DFT results

unpassivated, adsorbate-free p(2x2) Si(100) with asymmetric surface dimers, 1.18 nm² supercell by r2SCAN+rVV10 => vacuum-aligned highest occupied level of the slab -5.35 eV, energy of the slab's lowest empty electronic level with the vacuum level at zero -4.90 eV
amorphous Si3N4 with 4.3 F and 4.3 NH per nm², etch step (*N)2SiF2 + CHF3(g) → (*N)SiF3 + *N(CHF2) (CHF3 breaking the Si-N back bond; once the site has reacted with 1 HF), at the Si that starts bonded to F at 1.58, F at 1.58, N at 1.72 and N at 1.74 Å, whose 1.72 Å bond breaks, 1.16 nm² cell by r2SCAN+rVV10 (remark: one patch of a glass that a learned potential made; one site of one small amorphous model; the surface is metastable, as it has a lower form) => highest occupied orbital energy of the initial slab on the absolute vacuum scale -6.28 eV, E_LUMO (slab, before reaction, vs. vacuum) -2.10 eV, Δμz per cell (TS − initial surface, z pointing out of the surface) 0.21 e Å, Hirshfeld atomic charge q(N) of the reacting atom at the TS -0.33 e
AlN(10-10) with each surface Al terminated by one F and each surface N by one H, etch step *AlF + *NH + HF(g) + H2O(g) → *AlF-F + *NH-H + H2O(g) (HF splitting its H-F bond over AlF and NH, with H2O as the proton's relay), 0.93 nm² surface cell by r2SCAN+rVV10 => highest occupied orbital energy of the initial slab on the absolute vacuum scale -8.55 eV, E_LUMO (slab, before reaction, vs. vacuum) -3.28 eV, highest occupied orbital energy ε_HOMO of the slab relative to E_vac (post-step, any volatile product removed) -8.78 eV, position of the slab's lowest empty electronic level after the step and loss of any gaseous product (vacuum level set to zero) -3.52 eV
hydroxylated α-cristobalite SiO2(101) (4.9 OH/nm², single silanols), etch step (*O)3Si(OCH3) + H2O(g) → (*O)3Si(OH) + CH3OH(g) (H2O replacing OCH3), 1.63 nm² surface cell by r2SCAN+rVV10 => highest occupied orbital energy of the initial slab on the absolute vacuum scale -7.68 eV, E_LUMO (slab, before reaction, vs. vacuum) -1.42 eV, Δμz per cell (TS − initial surface, z pointing out of the surface) 0.35 e Å